near-interfacial V_O defect with one N atom added, a-SiO₂ on a-InGaZnO₄, model #2, 3.2 Å into the amorphous InGaZnO4 from interface 1
functional: HSE06 hybrid DFT
remark: one site in one model
integrated spin density in charge state -1: 0.00 μ_B
shortest bond length of the N atom, to Ga, charge state -1: 1.883 Å
partial charge of the nitrogen atom from intrinsic atomic orbitals, charge state -1: -1.26 e